Computed values

Calculations on silicon ditelluride [P21/c, #14] with r2SCAN meta-GGA yield a band gap E_g neglecting spin-orbit coupling (r2SCAN) of 0.98 eV.
With r2SCAN meta-GGA, we obtain for barium molybdenum oxide (Ba2MoO5) [I4mm, #107] a band gap E_g neglecting spin-orbit coupling (r2SCAN) of 3.40 eV.
Calculations on zinc beryllium telluride (ZnBeTe2) [Pmn21, #31] with r2SCAN meta-GGA yield a band gap E_g neglecting spin-orbit coupling (r2SCAN) of 2.25 eV.
Calculations on silver scandium selenide (AgScSe2) [Cm, #8] with r2SCAN meta-GGA yield a band gap E_g neglecting spin-orbit coupling (r2SCAN) of 0.72 eV.